First-principles data

- Ru monomer on Mo(110) with a quarter of the first-layer atoms replaced by Mg: transition-state theory on PBEsol with r²SCAN+rVV10's prefactor (remark: not checked against measurements; the added element's arrangement is assumed) k_hop per path along the easiest direction (T = 25 °C) 3.2e-18 s⁻¹, k_hop per path along the easiest direction (T = 100 °C) 3.2e-12 s⁻¹, k_hop per path along the easiest direction (T = 250 °C) 2.3e-05 s⁻¹, k_hop per path along the easiest direction (T = 400 °C) 0.14 s⁻¹